{"formula": "the reaction cyclo[C(CH2CH3)CH2CH2CHCHCH]* → cyclo[C(CH2CH3)CH2CHCHCHCH]* + H* on Ru(10-11)", "xc": "rev-vdW-DF2", "C-H bond length in the transition state (breaking bond) [Å]": 1.39, "ν_imag of the transition state (magnitude, slab frozen) [cm^-1]": 485, "transition-state net Bader charge of the adsorbate [e]": -0.39, "zero-point energy correction to the forward activation energy [eV]": -0.06}